Calculated properties

Mo2W3Ta2 in C2/m | r2SCAN | formation energy per atom -0.11 eV per atom